First-principles data

compound & symmetry & method & mean atomic volume [Å³/atom] \\
\hline
SnY$_4$Te$_4$ & C2/m & PBEsol & 31.3 \\
PtSn$_2$S$_2$Se$_4$ & Cm & MACE-MPA-0+D3(BJ) (machine-learned potential) & 23.0 \\
BiSc$_3$S$_6$ & P2$_1$/m & PBEsol & 20.2 \\
ScNaAs$_2$O$_7$ & C2 & HSE06 & 13.2 \\
scandium sesquisulfide & Fddd & r²SCAN & 21.4 \\
NiNb & P4/nmm & vdW-DF2 & 15.6 \\
Ni$_4$IrSc$_5$ & P4/mmm & PBEsol & 15.4 \\
Sc$_4$CNS$_2$ & P2/m & PBEsol & 14.3 \\
RhCo$_7$Cr & Imm2 & MACE-MPA-0 (machine-learned potential) & 11.4 \\
Ag$_3$CuBa$_2$O$_4$ & C2/m & PBEsol+D3(BJ) & 16.9 \\
PtPd$_8$Cu$_2$ & C2/m & MACE-MPA-0 (machine-learned potential) & 14.9 \\
Ti$_2$Ge & P-62m & SevenNet-l3i5 (machine-learned potential) & 16.5 \\
ordered In$_{0.8}$Ga$_{0.2}$P$_{0.6}$Sb$_{0.4}$ & Imm2 & PET-MAD-S 1.6 (machine-learned potential) & 28.0 \\
ZrHf$_2$Sc$_3$N$_6$ & C2/m & PBEsol & 11.3 \\
ruthenium monoboride & I4$_1$md & PBEsol & 10.0 \\
ordered Zr$_{0.25}$Ti$_{0.75}$PtPd$_2$ & I4/mmm & r²SCAN+SOC & 15.1 \\